Computed values

With DFT (r2SCAN), we obtain for Sc2Mg3Ti2B12N [R3m] a net spin moment of 0.00 μB/atom.

In experiments on MgTiO3 (R-3), the density is 3.895 g/cm³ (geikielite, 299 K, X-ray cell volume). Calculations on geikielite (MgTiO3) [R-3] with DFT (r2SCAN) yield a calculated density of 3.90 g/cm³, a decomposition energy (negative if stable) of -20 meV per atom and a cohesive energy of 6.22 eV per atom.

Calculations on CaLaAlSiO6 [F-43m] with DFT (r2SCAN) yield a volume per atom of 10.1 A^3/atom.

Calculations on BiAsO3 [Pc] with r2SCAN+D4 yield an E_f of -1.37 eV per atom.